Simulation summary

Hf0.5Zr0.5O2 with the monoclinic P21/c structure, Mn acceptors on 9.38% of the cation sublattice, O-site vacancies (4.69%) providing charge compensation, zero external stress, random alloy modelled by one Zr15Hf14Mn3O61 SQS; r2SCAN+rVV10; Z*(Mn), mean: 2.43 e; Z*(Hf), mean: 5.08 e; Z*(Zr), mean: 5.19 e; Z*(O), mean: -2.56 e